Calculated properties

Compound; Space group; Method; Result
orthorhombic Sr₂CrO₄Cl; #57; r²SCAN+U; "electron density of states mass 4.2 m_e; effective density of conduction states at 300 K 2.2e+20 per cm³; distance to the next conduction band of its spin 0.01 eV; distance to the conduction bottom of the other spin 0.87 eV; hole mass 21 m_e; hole density of states mass 11 m_e"
Hf2MoB6; P6/mmm; DFT-r2SCAN; calculated band gap with spin-orbit coupling 0.00 eV